First-principles data

formula & case & functional & remark & common logarithm of the rate constant in s⁻¹ for the adsorbed reactant to cross the barrier at 100 °C & common logarithm of the rate constant in s⁻¹ for the adsorbed reactant to cross the barrier at 200 °C & common logarithm of the rate constant in s⁻¹ for the adsorbed reactant to cross the barrier at 300 °C & common logarithm of the rate constant in s⁻¹ for the adsorbed reactant to cross the barrier at 400 °C \\
\hline
a-SiO₂ with 4.1 OH/nm² & reaction O-H* + Hf(NEtMe)4 → O-Hf(NEtMe)3* + HNEtMe (first ligand exchange), 1.45 nm² cell & transition-state theory on HSE06-D3(BJ)//r2SCAN+rVV10 & r2SCAN+rVV10 missed its lab check on barriers; a barrierless path may exist; a lower path may exist; one patch of a glass that a learned potential made & 11.2 & 11.5 & 11.7 & 11.9 \\